Calculated properties

DFT-PBEsol gives Ag substituting for Zn in CuZn2GaS4 (I-42m) (1 in 8) a theoretical largest E_g near the Fermi energy of 1.233 eV and a theoretical energy separation between the highest filled and lowest empty states of 0.000 eV.
DFT-PBEsol predicts that the (100) surface of silver indium selenide (AgInSe2) (P4/nmm) (5.9 Å thick film) has a WF of 4.78 eV.
DFT-r2SCAN predicts that the (11-20) surface of TaSiC2 (R3m) (8.0 Å thick film) (remark: doubtful: it includes the strain energy of another functional's geometry) has a surface energy σ of 1.99 J/m^2.
DFT-PBEsol predicts that indium gallium aluminum arsenide (InGaAlAs3) (P3m1) has a heat of formation of -0.29 eV/atom.
DFT (LDA) predicts that Cd substituting for In in α′-Ag3In (Pm-3m) (1 in 8) has a density of states N(E) averaged over approximately E_F ± 0.4 eV of 0.299 states/eV per atom.
PBEsol+U predicts that the (001) surface of sodium manganese fluoride (NaMnF4) (P21/c) (8.4 Å thick film) has a magnetic moment per atom of 0.67 μ_B/atom.
DFT-r2SCAN gives the (100) surface of BaTeS2 (P-421m) (7.2 Å thick film) an E_vac − E_CBM of 3.91 eV.
PBE+D3(BJ) gives ordered Mg0.5Cd0.5I2 (C2/m) (remark: doubtful) a directionally averaged hole effective mass (harmonic mean) of 0.804 m_e.
MACE-MPA-0 (machine-learned potential) predicts that a Cd substitutional on Ga in ordered Ga0.5Al0.5P (P-4m2) (site fraction 1/8) has a substitutional energy of 0.73 eV.
HSE06@PBE gives the (010) surface of Ge2N2O (Cmc21) (8.7 Å film) an ionization potential (IP) of 7.46 eV.
PET-OMAD-S (machine-learned potential) gives the (11-20) surface of magnesium sulfide (MgS2) (R-3m) (10.0 Å thick film) a surface energy σ of 0.65 J/m^2.
DFT-r2SCAN gives calcium cadmium fluoride (CaCdF4) (Pmmn) (remark: doubtful: it includes the strain energy of another functional's geometry) a heat of formation of -3.37 eV/atom.
DFT-PBE predicts that the (0001) surface of hcp Rh (P63/mmc) (8.8 Å thick film) (remark: doubtful: the k-mesh, or the interpolation on it, may be too coarse) has a density of states N(E) averaged over approximately E_F ± 0.2 eV of 2.116 states/eV per atom.
SevenNet-0 (machine-learned potential) predicts that the (001) surface of scheelite-type AgO4I (8.8 Å thick film) has a surface energy σ of 0.09 J/m^2.
DFT-PBEsol predicts that Si-II has a lattice parameter a of 4.787 Å and a cell length c of 2.635 Å.
DFT-r2SCAN gives the (010) surface of MoPAs (Cmc21) (11.6 Å thick film) a density of states N(E) averaged over approximately E_F ± 0.2 eV of 0.297 states/eV per atom.
PET-MAD-S 1.6 (machine-learned potential) gives the (100) surface of MnP-type ZrTe (14.8 Å thick film) a surface energy σ of 1.30 J/m^2.
MACE-MPA-0+D3(BJ) (machine-learned potential) gives sodium lithium niobium oxide (Na3LiNb4O12) (C2) a heat of formation of -2.56 eV/atom.
RPBE gives a (110) thin film of PtNiZn2 intermetallic (~9 Å slab cut parallel to {101} of the tetragonal parent structure, with Pd occupying the outermost Ni sites) (remark: doubtful) a WF of 4.14 eV.
DFT-r2SCAN gives a sheet of Ga2TeSe (remark: doubtful) an ionization potential (IP) of 5.39 eV.
HSE06@PBE predicts that the (110) surface of rock salt MgO (9.0 Å thick film) has a theoretical bandgap of 3.62 eV. In the lab, bulk MgO (rock-salt, Fm-3m) shows a band gap of 7.8 eV (approximate).
DFT-PBE gives a (101) thin film of nickel thallium sulfide (Ni2TlS2) (roughly 7 angstroms thick) a WF of 4.78 eV.
DFT-PBE predicts that the (001) surface of ZnPt intermetallic (P213) (7.3 Å thick film) has a density of states N(E) averaged over approximately E_F ± 0.2 eV of 0.367 states/eV per atom.
DFT (LDA) gives zinc blende Si0.5Ge0.5 a lattice parameter a of 5.513 Å, a ρ of 3.993 g/cm³, a mean NN distance of 2.387 Å and a mean nearest-neighbour (NN) distance of silicon for a coordination number of 4 of 2.387 Å.
DFT-r2SCAN gives Pb3CdSn2TeSe5 (Cmmm) (remark: doubtful: it includes the strain energy of another functional's geometry) an enthalpy of mixing ΔH_mix from the Cmmm end members Pb3CdSn2Te6 and Pb3CdSn2Se6 of 13.64 meV/atom.
DFT-PBEsol gives the (11-20) surface of hexagonal CdTe (11.5 Å thick film) an ionization potential (IP) of 5.35 eV. Experiment gives CdTe (F-43m) an ionisation energy of 5.72 eV.
DFT-PBE predicts that the (100) surface of rutile HfO2 (P42/mnm) (7.3 Å thick film) has an ionization potential (IP) of 7.56 eV.
DFT-PBE predicts that the (110) surface of Fe2CoNi (Pmmm) (6.2 Å film) has a density of states N(E) averaged over approximately E_F ± 0.2 eV of 0.938 states/eV per atom, a spin polarization near the Fermi level of -70.84 % and a maximum local spin moment of 2.860 μ_B.
DFT-PBEsol predicts that the (110) surface of molybdenum cobalt silicide (MoCoSi) (F-43m) (3.9 Å thick film) has a surface energy σ of 2.38 J/m^2.
DFT-PBEsol predicts that the (0001) surface of ilmenite-type ZnTiO3 (9.2 Å thick film) has an ionization potential (IP) of 6.50 eV.
MACE-MPA-0 (machine-learned potential) gives the (100) surface of lanthanum iridium silicide (LaIrSi3) (I4mm) (8.6 Å thick film) a surface energy σ of 1.21 J/m^2.
DFT (LDA) predicts that an I substitutional on Te (site 2 of 3) in Bi2Te2Se (P2/m) (25% I-doped) has a theoretical energy separation between the highest filled and lowest empty states of 0.000 eV.